gaseous Ti(vinyl)(NMe2)3, name: tris(dimethylamido)(vinyl)titanium
functional: ωB97M-V//ωB97X-D3(BJ)
N 2p share of the orbital emptied by vertical ionization: 66 %
H 1s share of the orbital emptied by vertical ionization: 16 %
Ti 3d share of the orbital emptied by vertical ionization: 10 %
C 2p share of the orbital emptied by vertical ionization: 7 %
root-mean-square radius of the orbital emptied by vertical ionization: 1.7 Å

gaseous Al(OH)(Me-amd)2, name: bis(N,N'-dimethylacetamidinato)(hydroxo)aluminium
functional: ωB97M-V//ωB97X-D3(BJ)
N 2p share of the orbital emptied by vertical ionization: 86 %
H 1s share of the orbital emptied by vertical ionization: 10 %
root-mean-square radius of the orbital emptied by vertical ionization: 1.8 Å